Simulation summary

[DFT (r2SCAN)] amorphous InGaZnO4 of low density (5.24 g/cm³), O atom (of a hydroxyl; neighbours Zn at 2.11 Å (which has 4 O), In at 2.28 Å (6 O), In at 2.37 Å (6 O); H at 0.975 Å; 0.97 Å from the defect) at interstitial H (charge +1; as a hydroxyl; nearest metals Zn at 2.5 Å, Zn at 2.5 Å, In at 2.8 Å, In at 2.8 Å and Ga at 2.9 Å) (remark: not checked against measurements; a learned potential made the glass; includes a lasting rearrangement of the glass; without the cell's charged background, about 0.2 eV higher per unit of positive charge; with the core hole its sign may differ): initial-state O 1s binding-energy shift (relative to its element's mean in the defect-free film) = 0.86 eV, initial-state O 1s binding-energy shift (relative to the same atom without the defect) = 0.85 eV